We ran hybrid DFT (HSE06) on P on Si's site next to interstitial H in α-quartz SiO2 (P3221) (charge +1, spin 1/2, about C1 symmetry, nucleus: O with 2 Si at 1.62 Å, 3.22 Å from the atom with the most spin) (remark: this charge is never the stable one) and found that its smallest-magnitude principal value of the ¹⁷O hyperfine tensor is -6.26 MHz, its ¹⁷O principal hyperfine coupling constant (middle by magnitude) is -6.30 MHz, its largest-magnitude principal value of the ¹⁷O hyperfine tensor is -11.8 MHz and its A$_{iso}$^core(¹⁷O) is 1.14 MHz. We ran hybrid DFT (HSE06) on the N–Al complex (NO–AlHf) in monoclinic HfO$_2$ (charge +3, spin 1/2, on the O site with 3 Hf at a mean 2.08 Å, about C1 symmetry, nucleus: O with 1 N at 1.30 Å and 2 Hf at 2.16 to 2.38 Å, 1.3 Å from the atom with the most spin) and found that its smallest-magnitude principal value of the ¹⁷O hyperfine tensor is 16.3 MHz, its ¹⁷O principal hyperfine coupling constant (middle by magnitude) is 18.4 MHz, its largest-magnitude principal value of the ¹⁷O hyperfine tensor is -110 MHz and its A$_{iso}$^core(¹⁷O) is 33.6 MHz. We ran hybrid DFT (HSE06) on the vacancy–vacancy complex (VTi–VO) in rutile TiO$_2$ (P4$_2$/mnm, no. 136) (charge -1, spin 1/2, about C1 symmetry, nucleus: O with 2 Ti at 1.75 to 1.86 Å, 2.77 Å from the atom with the most spin) (remark: this charge is never the stable one) and found that its smallest-magnitude principal value of the ¹⁷O hyperfine tensor is -0.83 MHz, its ¹⁷O principal hyperfine coupling constant (middle by magnitude) is -1.05 MHz, its largest-magnitude principal value of the ¹⁷O hyperfine tensor is -11.8 MHz and its A$_{iso}$^core(¹⁷O) is 3.37 MHz. We ran hybrid DFT (HSE06) on interstitial H in Si2N2O (Cmc21) (charge 0, spin 1/2, about Cs symmetry, nucleus: O with 2 Si at 1.62 to 1.63 Å, 2.81 Å from the atom with the most spin) (remark: this charge is never the stable one) and found that its smallest-magnitude principal value of the ¹⁷O hyperfine tensor is 0.60 MHz, its ¹⁷O principal hyperfine coupling constant (middle by magnitude) is 0.77 MHz, its largest-magnitude principal value of the ¹⁷O hyperfine tensor is -2.51 MHz and its A$_{iso}$^core(¹⁷O) is 0.61 MHz. When C incorporated on the O sublattice (CO) in α-Al$_2$O$_3$ (R-3c, no. 167) (charge -1, spin 1/2, about C2 symmetry, nucleus: O with 4 Al at 1.86 to 1.94 Å, 2.9 Å from the atom with the most spin, mean of 2 alike) is calculated with hybrid DFT (HSE06), the smallest-magnitude principal value of the ¹⁷O hyperfine tensor is -7.82 MHz, the ¹⁷O principal hyperfine coupling constant (middle by magnitude) is -7.86 MHz, the largest-magnitude principal value of the ¹⁷O hyperfine tensor is -15.6 MHz and the A$_{iso}$^core(¹⁷O) is 1.75 MHz. When Hg incorporated on the Ga sublattice (HgGa) in InGaZnO$_4$ (P2/m, no. 10) (Ga and Zn ordered in rows, charge 0, spin 1/2, about Cs symmetry, nucleus: O with 1 Ga at 1.93 Å, 2 Zn at 2.07 Å and 1 Hg at 2.18 Å, with the most spin) is calculated with hybrid DFT (HSE06), the smallest-magnitude principal value of the ¹⁷O hyperfine tensor is 0.89 MHz, the ¹⁷O principal hyperfine coupling constant (middle by magnitude) is 0.92 MHz, the largest-magnitude principal value of the ¹⁷O hyperfine tensor is -132 MHz and the A$_{iso}$^core(¹⁷O) is 38.3 MHz. When the O–Pt complex (O$_{\mathrm{i}}$–Pt$_{\mathrm{Si}}$) in Si (charge -1, spin 1/2, about Cs symmetry, nucleus: O with 2 Si at 1.61 to 1.63 Å, part of the defect, 3.02 Å from the atom with the most spin) is calculated with hybrid DFT (HSE06) (remark: sensitive to the k-mesh), the smallest-magnitude principal value of the ¹⁷O hyperfine tensor is 1.30 MHz, the ¹⁷O principal hyperfine coupling constant (middle by magnitude) is 1.50 MHz, the largest-magnitude principal value of the ¹⁷O hyperfine tensor is 1.51 MHz and the A$_{iso}$^core(¹⁷O) is -0.04 MHz. We ran hybrid DFT (HSE06) on the H–H complex (H$_{\mathrm{i}}$–H$_{\mathrm{i}}$) in MgO (charge -1, spin 1/2, about D2h symmetry, nucleus: O with 6 Mg at 2.05 to 2.19 Å and 1 H at 2.21 Å, 2.21 Å from the atom with the most spin, mean of 4 alike) (remark: this charge is never the stable one) and found that its smallest-magnitude principal value of the ¹⁷O hyperfine tensor is -45.3 MHz, its ¹⁷O principal hyperfine coupling constant (middle by magnitude) is -45.3 MHz, its largest-magnitude principal value of the ¹⁷O hyperfine tensor is -67.9 MHz and its A$_{iso}$^core(¹⁷O) is 5.41 MHz. We ran hybrid DFT (HSE06) on Cu incorporated on the Hf sublattice (CuHf) in ordered Hf$_{0.5}$Zr$_{0.5}$O$_2$ (Pc, no. 7) (polar orthorhombic phase, Hf and Zr in alternate (001) planes, charge +2, spin 3/2, about C1 symmetry, nucleus: O with 2 Zr at 2.09 Å, 1 O at 2.19 Å and 1 Hf at 2.65 Å, 3.56 Å from the atom with the most spin) (remark: a lower, rearranged state exists) and found that its smallest-magnitude principal value of the ¹⁷O hyperfine tensor is 18.2 MHz, its ¹⁷O principal hyperfine coupling constant (middle by magnitude) is 18.8 MHz, its largest-magnitude principal value of the ¹⁷O hyperfine tensor is -81.5 MHz and its A$_{iso}$^core(¹⁷O) is 28.8 MHz. When a vacancy of Zr in monoclinic ZrO2 (P21/c) (charge -3, spin 1/2, about C1 symmetry, nucleus: O with 4 Zr at 2.18 to 2.30 Å and 1 O at 2.20 Å, 2.2 Å from the atom with the most spin) is calculated with hybrid DFT (HSE06) (remark: this charge is never the stable one), the smallest-magnitude principal value of the ¹⁷O hyperfine tensor is -23.8 MHz, the ¹⁷O principal hyperfine coupling constant (middle by magnitude) is -24.4 MHz, the largest-magnitude principal value of the ¹⁷O hyperfine tensor is -125 MHz and the A$_{iso}$^core(¹⁷O) is 28.5 MHz. When Si incorporated on the Sn sublattice (SiSn) in cassiterite (SnO$_2$) (charge +1, spin 1/2, about C2v symmetry, nucleus: O with 1 Si at 1.82 Å and 2 Sn at 2.12 to 2.14 Å, 2.64 Å from the atom with the most spin, mean of 4 alike) is calculated with hybrid DFT (HSE06), the smallest-magnitude principal value of the ¹⁷O hyperfine tensor is 2.07 MHz, the ¹⁷O principal hyperfine coupling constant (middle by magnitude) is 2.18 MHz, the largest-magnitude principal value of the ¹⁷O hyperfine tensor is -12.4 MHz and the A$_{iso}$^core(¹⁷O) is 3.82 MHz. When the N–N complex (NO–NO) in ZnO (charge -1, spin 1/2, about Cs symmetry, nucleus: O with 4 Zn at 1.96 to 2.02 Å, 3.22 Å from the atom with the most spin, mean of 2 alike) is calculated with hybrid DFT (HSE06), the smallest-magnitude principal value of the ¹⁷O hyperfine tensor is -2.55 MHz, the ¹⁷O principal hyperfine coupling constant (middle by magnitude) is -2.60 MHz, the largest-magnitude principal value of the ¹⁷O hyperfine tensor is -11.2 MHz and the A$_{iso}$^core(¹⁷O) is 2.35 MHz. We ran hybrid DFT (HSE06) on the O–C complex (O$_{\mathrm{i}}$–C$_{\mathrm{N}}$) in β-Si$_3$N$_4$ (charge 0, spin 1/2, on the N site with 3 Si at a mean 1.74 Å, about Cs symmetry, nucleus: O with 1 C at 1.37 Å, part of the defect and with the most spin) and found that its smallest-magnitude principal value of the ¹⁷O hyperfine tensor is 64.7 MHz, its ¹⁷O principal hyperfine coupling constant (middle by magnitude) is 66.2 MHz, its largest-magnitude principal value of the ¹⁷O hyperfine tensor is -260 MHz and its A$_{iso}$^core(¹⁷O) is 92.2 MHz. We ran hybrid DFT (HSE06) on the vacancy–Ge complex (VGa–GeGa) in β-Ga$_2$O$_3$ (charge -1, spin 1/2, on the Ga site with 4 O at a mean 1.84 Å and the Ga site with 4 O at a mean 1.84 Å, about Cs symmetry, nucleus: O with 3 Ga at 2.01 to 2.07 Å, with the most spin) (remark: this charge is never the stable one) and found that its smallest-magnitude principal value of the ¹⁷O hyperfine tensor is 77.5 MHz, its ¹⁷O principal hyperfine coupling constant (middle by magnitude) is 78.0 MHz, its largest-magnitude principal value of the ¹⁷O hyperfine tensor is -306 MHz and its A$_{iso}$^core(¹⁷O) is 110 MHz. We ran hybrid DFT (HSE06) on the vacancy–vacancy complex (VO–VHf) in hafnon (HfSiO$_4$) (charge -3, spin 1/2, about Cs symmetry, nucleus: O with 1 Si at 1.60 Å and 1 Hf at 1.97 Å, 4.0 Å from the atom with the most spin) and found that its smallest-magnitude principal value of the ¹⁷O hyperfine tensor is -0.84 MHz, its ¹⁷O principal hyperfine coupling constant (middle by magnitude) is -1.18 MHz, its largest-magnitude principal value of the ¹⁷O hyperfine tensor is -5.33 MHz and its A$_{iso}$^core(¹⁷O) is 1.12 MHz.